Calculated properties

Within HSE06, the Ge_{Si}–Te_{Si} center in silicon (Si) (charge +1, spin 1/2, about C3v symmetry, nucleus: Te with 3 Si at 2.63 to 2.64 Å and 1 Ge at 2.73 Å, part of the defect, 2.73 Å from the atom with the most spin) (remark: probably depends on the cell's size; sensitive to the k-mesh; the isotropic part lacks core polarization; in a test radical the isotropic part was over 25% off the all-electron value) is found to have an isotropic ¹²⁵Te hyperfine coupling a of -3526 MHz and an axial ¹²⁵Te hyperfine coupling b (A∥ = a + 2b) of 2.92 MHz. Co(iPr-amd)2 adsorbed on Co/Si-terminated CoSi(100) precovered with 3.8 I per nm² (1.56 nm² cell, iPr-amd: N,N'-diisopropylacetamidinate) was studied in rev-vdW-DF2 (remark: this method missed its lab check on clean surfaces; the search may have missed a lower arrangement of the layer), where its adsorption energy (negative if bound) equals -2.04 eV. Within r2SCAN, an unsupported (111) film with a thickness of 1.24 nm, made of orthorhombic titanium disilicide (TiSi2) [Fddd, No. 70] (shortest axis a, longest axis c, slab of 20 atomic planes terminated by Si on both sides, cut 0.28 Å above the next Si plane, top face carrying an ordered N layer at 4.4 atoms nm⁻²) (remark: not checked against measurements; for the clean film: partly reconstructed from the ideal cut) is found to have an adsorption energy per N atom (against ½ N2, negative if bound, without zero-point energy) of -1.34 eV. EtOH adsorbed on GaN(0001), with H on three in four of the top Ga atoms (molecular adsorption, coverage 0.95 nm⁻²) was studied in r2SCAN+rVV10 (remark: the slab has an unscreened polarization field), where its shortest bond from adsorbate O to surface Ga equals 1.99 Å, its largest change in C-O bond length on adsorption equals 0.036 Å, its largest change in O-H bond length on adsorption equals 0.019 Å and its largest change in C-H bond length on adsorption equals -0.010 Å. The point defect Ar_{i} in cubic trinickel silicide (Ni3Si) [Pm-3m, No. 221] (most stable site, Ar takes a site of Si and pushes that atom out, Ar next to 11 Ni and 1 Si, one Si atom moved from its own site to a site of Ni, host Ni displaced off the lattice sites, Ar taken from Ar gas) was studied in r2SCAN (remark: not checked against measurements; the lowest interstitial has a host atom off its site, which may take a high barrier to reach; in the undisturbed crystal it would dissolve less, bind to vacancies more strongly and perhaps move faster; the small cell strains the interstitial, raising its energy), where its solution energy (without zero-point energy) equals 11.83 eV and its solution energy (with zero-point energy) equals 11.87 eV. Ar bound to the Al vacancy in tetragonal titanium trialuminide (TiAl3) [I4/mmm, No. 139] (energetically preferred site on the Al sublattice) was studied in PBEsol on rescaled r2SCAN geometries (remark: not checked against measurements; the lowest interstitial has a host atom off its site, which may take a high barrier to reach; in the undisturbed crystal it would dissolve less, bind to vacancies much more strongly and perhaps move faster), where its log10 of the vacancies per host atom needed to trap half of the Ar (100 °C) equals -64.8, its log10 of the vacancies per host atom needed to trap half of the Ar (400 °C) equals -35.9 and its log10 of the vacancies per host atom needed to trap half of the Ar (800 °C) equals -22.4. the reaction HCOOH* → HCO* + OH* on Ru(0001) precovered with 1.3 dmbd per nm² (1.59 nm² cell, dmbd: 2,3-dimethylbutadiene) was studied in optB88-vdW//rev-vdW-DF2 (remark: not checked against measurements; an adsorbed state may be short-lived), where its reaction energy (each species adsorbed separately) equals -0.48 eV. Within r2SCAN molecular dynamics, the recoil ejection of HfCl from the surface of initially bare amorphous HfO2, then modified (O replaced by 2 Cl: 2.5 per nm²) (kick along the outward normal to the group HfCl as a whole with ligands that it shared with its neighbours, which has 3 Hf-O, 3 Hf-Cl and 1 Cl-Hf bonds to the surface and whose Hf lies 3.63 Å below the highest atom, 1.19 nm² cell at 0 K, one trajectory after a recoil of 19.79 eV) (remark: may be off, as the trajectory didn't conserve energy well; a learned potential made the glass) is found to have a gain in potential energy (at 410.27 fs) of 11.65 eV, a gain in potential energy (at 452.27 fs) of 12.73 eV and a gain in potential energy (at 506.12 fs) of 12.50 eV.